DFT results

crystal & space group & method & result \\
\hline
SrMg2InSn & Fmm2 & vdW-DF-cx & electronic density of states near the Fermi level (within about 0.4 eV) 0.282 states/eV per atom \\
PdPt7Si4 & I-42m & r²SCAN & electronic density of states near the Fermi level (within about 0.4 eV) 0.266 states/eV per atom \\
Nb3WO8 & Pm-3m & HSE06 & electronic density of states near the Fermi level (within about 0.4 eV) 0.729 states/eV per atom \\
monoclinic Si$_{6}$C$_{4}$SnGe & Cm, no. 8 & r²SCAN & electronic density of states near the Fermi level (within about 0.4 eV) 0.101 states/eV per atom; highest Γ-point phonon frequency of the simulation cell 865.3 cm-1; excess enthalpy over a mechanical mixture of P3m1 Si$_{3}$C$_{2}$Sn and P3m1 Si$_{3}$C$_{2}$Ge 3.491 meV atom⁻¹ \\